Simulation summary

Crystal	Space group	System	Functional	Remark	Result	experimental value
Cu (copper)	-	-	RPBE	-	DOS near E$_F$ (about ±0.2 eV) 0.314 states/eV per atom; ⟨v$_F$⟩ 10.68 10⁵ m/s	-
monoclinic HgZn$_7$SeTe$_7$	Pm, monoclinic	-2% uniaxial strain along [001]	DFT (PBE)	-	CBM effective mass 0.08 m_0	-
BiSbBr	Cm	-	DFT-LDA	-	E$_{form}$ -0.36 eV per atom	-
MoSeTe	P-6m2	+1% biaxial strain in the (0001) plane	PBE+D3(BJ)	doubtful	ε$_s$ 18.0	-
monoclinic Co$_3$Bi$_2$Te$_2$	C2/m, monoclinic	-	WC	-	E$_{form}$ 0.09 eV per atom	-
trigonal RuIr$_3$Ni$_2$Si$_3$	P3m1, trigonal	-1% uniaxial strain along [0001]	r2SCAN meta-GGA	-	mean atomic volume 14.2 Å³ per atom	-
trigonal Ga$_2$Al$_3$BAs$_6$	P3m1, trigonal	-	DFT (PBE)	-	mean atomic volume 22.2 Å³ per atom	-
triclinic Na$_2$Co$_5$Ge$_4$O$_{14}$	P$\bar{1}$, triclinic	-	PBE+U	-	magnetic moment per atom 0.12 μB/atom	-
hexagonal Y2O2S	P-3m1	+2% biaxial strain in the (11-20) plane	DFT (PBE)	-	mean atomic volume 17.0 Å³ per atom	-
orthorhombic TaW$_6$	Fmmm, orthorhombic	+2% biaxial strain in the (010) plane, other dimensions held	DFT (PBE)	-	DOS near E$_F$ (about ±0.2 eV) 0.401 states/eV per atom; strain energy per atom 24.07 meV per atom; average in-plane stress (tensile positive) 11.97 GPa	-
cubic Sn$_4$C$_3$Ge	P$\bar{4}$3m, cubic	-	PBE+D3(BJ)	-	lowest optical-branch frequency at the BZ center (negative for an imaginary mode) 93.23 cm^-1	-
rhombohedral Mg$_2$SiGeO$_6$	R3, rhombohedral	+0.5% biaxial strain in the (0001) plane	DFT (PBE)	-	computed E$_g$^dir 4.959 eV	-
orthorhombic Rb$_2$Pd$_3$Se$_4$	Fddd, orthorhombic	-	HSE06 hybrid DFT	-	computed band gap 1.69 eV	-
tetragonal Pb$_2$ZrSnO$_6$	P4/mmm, tetragonal	-	r²SCAN+rVV10	doubtful	hole conductivity effective mass (directional harmonic mean) 1.596 m_0	-
trigonal Ba$_3$ZrPb$_2$O$_9$	P$\bar{3}$m1, trigonal	-	DFT (PBEsol)	-	CBM effective mass 0.22 m_0	-
tetragonal AgCu	P4/mmm, tetragonal	-3% uniaxial strain along [001]	MS2	-	mean atomic volume 14.0 Å³ per atom	-
CdZn5O6	P3m1	+0.5% biaxial strain in the (0001) plane	DFT (PBE)	-	strain energy per atom 0.287 meV per atom; average in-plane stress (tensile positive) 0.890 GPa	-
GeSi2O6	C2	+0.5% biaxial strain in the (001) plane	r2SCAN meta-GGA	-	maximum distance from Si to its first-shell neighbors 1.624 Å; lattice strain Δd/d$_0$ of the (001) planes -0.183 %	-
rutile VO2	P42/mnm	-	DFT (PBEsol)	-	a-axis length 4.540 Å; unit-cell edge length c 2.806 Å; density ρ 4.763 g cm⁻³; average nearest-neighbour interatomic distance 1.907 Å	a = 4.54 Å (rutile, X-ray diffraction), density = 4.65 g/cm³ (tetragonal, theoretical density)
tetragonal W$_2$TiGeSi$_5$	I4mm, tetragonal	+3% biaxial strain in the (001) plane	DFT (PBEsol)	-	a-axis length 3.302 Å; unit-cell edge length c 23.82 Å; density ρ 8.037 g cm⁻³; average nearest-neighbour interatomic distance 2.613 Å; minimum first-shell coordination distance d$_{min}$ of Si 2.584 Å; maximum distance from Si to its first-shell neighbors 2.756 Å	-
CoCuIn	P3m1	-	r2SCAN meta-GGA	-	DOS near E$_F$ (about ±0.2 eV) 0.700 states/eV per atom	-
cubic SrI$_2$ (strontium iodide)	Fm$\bar{3}$m, cubic	-	GLLB-SC	-	hole conductivity effective mass (directional harmonic mean) 0.686 m_0	-
LiLaCdP2	Pmmm	-	AM05	-	E$_{form}$ -0.79 eV per atom	-
ordered AlSe$_{0.5}$S$_{0.5}$	-	freestanding sheet, +3% biaxial strain in its plane	revPBE	doubtful	EA 3.90 eV	-